First-principles data

formula; symmetry; case; theory; result
ScZr4Os5; R-3m, no. 166; spin-orbit: if heavy; the bands' velocities (r2SCAN, with PBEsol's spin-orbit correction); unscreened plasma frequency ω_p from the r²SCAN functional 4.74 eV
Lu3Sc4MgIr8; P4/mmm; -; r2SCAN; "unscreened plasma frequency ω_p from the r²SCAN functional 4.71 eV; r2SCAN square-wire resistivity ρ (w = 8 nm, T = 300 K) 13.1 μΩ-cm; Ziman resistivity ρ_e-ph at T = 77 K (r²SCAN) 0.44 μΩ-cm; electron momentum relaxation time at 300 K (Drude model) 85.4 fs; temperature coefficient of resistivity (TCR) due to electron-phonon scattering at 300 K, calculated with r2SCAN 0.361 % per K; resistivity anisotropy ρ_max/ρ_min (r2SCAN) 1.01"